Simulation summary

Task: estimate the hybrid DFT (HSE06) result for La on In's site in InAlP2 in P-4m2.
Answer: nearest-neighbor La-P distance (charge state 0) 2.77 Å and La off-site displacement, q = 0 0.06 Å